Hf3CP [Cmcm, no. 63] by r2SCAN -> volume 15.9 Å³/atom
RbFrSb3 [Fmmm, no. 69], Si dopant on a Sb site (site 1 of 2), substituted fraction x = 1/18 by r2SCAN -> substitution energy 1.12 eV